Simulation summary

SCAN run on SnGe2Si3N8 (R-3m), P substituting for N (next to 1 Ge and 3 Si), 1 in 16 (remark: doubtful: it includes the strain energy of another functional's geometry) finished: substitution energy = 3.16 eV
DFT-HSE06 run on Co3Si (I4/mcm) finished: density of states within about 0.4 eV of the Fermi level = 0.263 states/eV per atom, spin polarisation near the Fermi level = -14.98 %, largest spin moment on one atom = 1.779 μB
DFT-r2SCAN run on Cs2Pb2STe2 (C2/m), (010) surface, 5.2 Å film finished: calculated band gap = 1.91 eV
DFT-r2SCAN run on GaAl5N4P2 (P3m1), neutral Al on the P site (next to 4 Al), 36-atom cell, from the pure elements finished: formation energy = 2.74 eV
optB88-vdW run on Sn2Ge2S3Se5 (P3m1), neutral Ge vacancy (next to 6 Se), 36-atom cell, from the pure elements finished: formation energy = 2.02 eV
DFT-PBEsol run on RhSn4 (Ccce) finished: volume = 22.7 Å³ per atom
DFT-r2SCAN run on Y2IrNi (Fm-3m), neutral Ni vacancy, 32-atom cell finished: mean outward shift of the defect site's first shell of neighbours = -0.013 Å, largest shift of a host atom = 0.013 Å
DFT-PBEsol run on BaSrAl4Ge4 (Cmmm) finished: formation energy = -0.39 eV per atom
LAK run on Hf5ZrCO2 (Cm) (remark: doubtful: it includes the strain energy of another functional's geometry) finished: formation energy = -1.45 eV per atom
MEAM (force field) run on Mg2Y (I41/amd) finished: lowest optical phonon at the zone centre (negative if imaginary) = 62.11 cm⁻¹
DFT-HSE06 run on MgZnTe2 (Pnma) finished: calculated widest gap near the Fermi level = 2.623 eV, calculated gap between filled and empty levels = 2.623 eV
DFT-r2SCAN run on VAu3 (Pmmn) finished: density of states within about 0.4 eV of the Fermi level = 0.651 states/eV per atom, largest spin moment on one atom = 2.366 μB
DFT-r2SCAN run on YCu2Zn (Pnma), neutral Y on the Cu site (9-fold site), 32-atom cell, from the pure elements finished: formation energy = 1.76 eV
DFT (LDA) run on Ba3Au (R-3m) finished: density of states within about 0.2 eV of the Fermi level = 0.994 states/eV per atom, mean Fermi velocity = 2.912 10⁵ m/s, elastic constant C11 = 23.66 GPa, elastic constant C12 = 9.63 GPa, elastic constant C13 = 12.40 GPa, elastic constant C33 = 33.57 GPa
DFT-r2SCAN run on Ba2Ag3Sn5 (C222), Y substituting for Ba, 1 in 6 finished: lattice constant a = 7.105 Å, lattice constant b = 7.302 Å, lattice constant c = 11.00 Å, mean distance from the doped site to its 17 nearest neighbours = 3.768 Å, change in volume per atom = -1.137 %
DFT-HSE06 run on stannite Cu2CdSnTe4, Mn substituting for Cu, 25% Mn (remark: doubtful: the moment doesn't fit the electron count, so bands are partly filled on this k-mesh) finished: calculated widest gap near the Fermi level = 0.444 eV, calculated gap between filled and empty levels = 0.000 eV, net spin moment of the cell = 4.75 μB, largest spin moment on one atom = 4.439 μB